First-principles data

We ran ωB97M-V//ωB97X-D3(BJ) on the reaction NbFCl₄(g) + e⁻ → NbCl₄⁻(g) + F(g) (remark: not checked against measurements) and found that its 0 K thermochemical limit for the reaction is 1.72 eV.
We ran ωB97M-V//ωB97X-D3(BJ) on the gas-phase dissociative ionization e⁻ + MoCp2Br → MoCp2 + Br⁺ + 2 e⁻ (remark: not checked against measurements) and found that its 0 K thermochemical limit for the reaction is 14.58 eV.
When an F atom (in C2H5F4W; bonded to W; accepting an H bond from O; one of 3 alike) of the adsorbed product of the step O-WF5* + BEt3 → O-WEtF4* + BEt2F (earlier: WF6 binds at O-H and loses F as HF) on (101) face of alpha-cristobalite SiO₂ carrying 4.9 hydroxyls per square nanometre as single silanols (coverage 0.61 per nm²) is calculated with PBEsol ΔSCF on r²SCAN+rVV10 geometries (remark: not checked against measurements; the product may have lower forms), the F 1s binding energy shift relative to F bonded to W in gas-phase WF₆ is -2.04 eV.
We ran DFT-r2SCAN on Gd-substituted polar orthorhombic Hf₀.₅Zr₀.₅O₂ with Gd on 6.25% of cation sites and 1.56% of the O sites vacant to compensate it (clamped to the polar phase's (111) plane at -2% biaxial strain, in its own lowest orientation, one quasi-random Hf15Zr15Gd2O63 cell) (remark: not checked against measurements) and found that its energy relative to the polar orthorhombic Pca2_1 film is -0.5 meV per formula unit.
When V_O–2H complex near the interface of a-Al₂O₃ on a-InGa₃Zn₂O₈ (0.3 Å into the amorphous InGa3Zn2O8 from interface 1) is calculated with HISS (remark: one site in one model; includes a wider rearrangement of the stack; a lower structure may be missing; the passivant doesn't stay bonded at the defect; a nearby site is lower; a lower state of another sort isn't counted; an unsure charge correction; its depth differs with its charge; not checked against measurements), the DFT reaction energy of passivation against H₂ molecules, E_F at mid-gap in amorphous InGa₃Zn₂O₈ (negative values exothermic) is -1.81 eV.
When the etch step (*N)2SiF2 + NH3(g) → (*N)SiF2(NH2) + *NH (NH3 breaking the Si-N back bond; once the site has reacted with 1 HF; the site also has a dative bond to *NH2) on beta-Si₃N₄ (0001) surface bearing 6.0 NH₂ and 6.0 NH per nm² (1.50 nm² cell) is calculated with rev-vdW-DF2//r²SCAN+rVV10 (remark: not checked against measurements), the E_ads of the reactant prior to reaction (more negative = stronger binding) is -0.41 eV.
We ran transition-state theory on optB88-vdW//r²SCAN+rVV10 on the reaction [C6H18NSi2]* + Ru(EtCp)2 → EtCp* + [C6H18NSi2]Ru(EtCp)* (Ru(EtCp)2 = bis(ethylcyclopentadienyl)ruthenium) at a full inhibitor layer of hexamethyldisilazane (bound by SiMe3(NHSiMe3) → Si2C6H18N* + ½ H2; 1.7 per nm²), less one molecule per cell, on TiN(100) (clean surface) (1.78 nm² cell, gas at 10 Pa) (remark: not checked against measurements; from a constrained structure, not a true saddle; its electronic state is in doubt; the final products' energy is unknown; with estimated vibrations) and found that its log10(r_net / s⁻¹) per site at 150 °C, competing reactions neglected is -26.4, its log10(r_net / s⁻¹) per site at 250 °C, competing reactions neglected is -19.5 and its log10(r_net / s⁻¹) per site at 350 °C, competing reactions neglected is -16.5.
When an In atom (bonded to 5 O; 2.87 Å from the defect) at an O vacancy (charge +2; the missing O was bonded to 3 In and 1 Zn; nearest metals Zn at 1.9 Å, In at 1.9 Å, In at 2.6 Å, In at 2.9 Å and In at 3.0 Å) in amorphous oxide with a metal composition of In:Ga:Zn = 3:1:2 is calculated with DFT-r2SCAN (remark: not checked against measurements; a learned potential made the glass; without the cell's charged background, about 0.2 eV higher per unit of positive charge; with the core hole its sign may differ), the In 1s binding energy shift in the initial-state approximation, relative to the In mean in the pristine film is 0.14 eV and the defect-induced initial-state shift in the In 1s binding energy of the same atom is -0.17 eV.
When thermal ALD of Mo on Mo(110) using MoF₆ followed by AlH₃(N(CH₃)₃) (doses: 10 Pa for 2 s then 100 Pa for 10 s, with 5 s purges) is calculated with a mean-field microkinetic model on rev-vdW-DF2 (worse than guessing on published processes) (remark: this model missed its lab check; some by-products' volatility is assumed; saturation is unsure, as dense layers rebuild the surface; no growth of Mo, with solid AlF3 favoured; that may be false, as this functional puts deposition too far uphill; the co-reactant alone keeps depositing its own metal; a gap in growth may be false, as a full layer can jam in the model), the net number of Mo atoms deposited per unit area per cycle at 100 °C is 0.00 atoms/nm² and the net number of Mo atoms deposited per unit area per cycle at 200 °C is 0.00 atoms/nm².
We ran LAK on r²SCAN geometries on an In atom (bonded to 6 O; 2.59 Å from the defect) at interstitial H (charge -1; as a hydroxyl; nearest metals Zn at 2.4 Å, Zn at 2.5 Å, In at 2.6 Å, In at 2.8 Å and In at 3.0 Å) in amorphous oxide with a metal composition of In:Ga:Zn = 2:1:1 (remark: such values missed their lab check, which had only other elements; a learned potential made the glass; metals trap two of the electrons, and in HSE06 such forms are almost never as stable as charge +1; the sign means little, as η is near 1) and found that its C_Q(¹¹⁵In) is 175 MHz.
We ran harmonic transition-state theory on RPBE//rev-vdW-DF2 on the reaction CH2* → CH* + H* on Co(0001) and found that its base-10 logarithm of the forward reaction rate constant in s⁻¹ at 200 °C is 11.0, its base-10 logarithm of the forward reaction rate constant in s⁻¹ at 300 °C is 11.4, its base-10 logarithm of the forward reaction rate constant in s⁻¹ at 400 °C is 11.6 and its 300 °C reverse rate constant per site at unit coverages, log10(k/s⁻¹) is 8.4.
When the gas-phase dissociation AlCl3(thf)⁺ → AlCl3⁺ + THF (thf: tetrahydrofuran) is calculated with ωB97M-V//ωB97X-D3(BJ) (remark: not checked against measurements), the ΔE_diss(0 K) is 3.06 eV.
We ran rev-vdW-DF2//r²SCAN+rVV10 on the reaction GeCl2(g) → GeCl2* (addition to dangling bonds; the Ge atom bridges the two sites) at the two atoms of one dimer (bare Si and bare Si) on otherwise H-saturated Si(001)(2×1) (2.36 nm² cell) (remark: not checked against measurements; one of the step's bonds has already formed) and found that its adsorption energy before reaction, E(adsorbed) − E(separated) is -2.09 eV.
We ran ωB97M-V//ωB97X-D3(BJ) on the reaction InBr₃(CO)(g) + e⁻ → InBr₃⁻(g) + CO(g) (remark: not checked against measurements) and found that its 0 K thermochemical limit for the reaction is -2.14 eV.
When a free-standing [001] nanowire (d = 0.78 nm) of TiAl (space group P4/mmm, tetragonal) (indices of the four-atom cell, 12 atoms per repeat, as Al6Ti6) is calculated with PBEsol on rescaled r²SCAN geometries (remark: this method missed its lab check on elements' work functions), the workfunction ϕ is 3.47 eV.
When the reaction H* + H* → H2(g) (recombinative desorption) at an atom of a step's edge and a top atom bonded to it (Si-H and C-H) on H-covered 4H-SiC(000-1) with bilayer steps (2.62 nm² cell) is calculated with r²SCAN+rVV10, the transition-state Bader charge of the reacting C atom is -2.71 e and the transition-state Bader charge of the reacting Si atom is 2.88 e.